r2SCAN gives the (100) rock-salt SrO surface (Fm-3m, No. 225) an IP of 3.75 eV.
r2SCAN+rVV10 predicts that the (11-20) Ba3HfSnSe4S3 surface (P63, No. 173) has an IP of 3.76 eV.
r2SCAN+rVV10 gives the (100) Cs2Li4SrGe24P24 surface (P4/m, No. 83) an IP of 3.73 eV.
r2SCAN gives the (201) CuNb2O6 surface (P21/c, No. 14) an IP of 8.05 eV.
r2SCAN+rVV10 gives the (110) surface of PbHf2O6 (P42/mnm) an IP of 7.21 eV.
r2SCAN gives the (10-2) Li3Ca2PN4 surface (P21/m, No. 11) an IP of 2.50 eV.
PBEsol predicts that the (11-20) Zn3Re4Si5O6N10 surface (R3m, No. 160) has an IP of 5.30 eV.
r2SCAN gives the (10-14) surface of α-LiAlO2 (R-3m) an IP of 6.19 eV.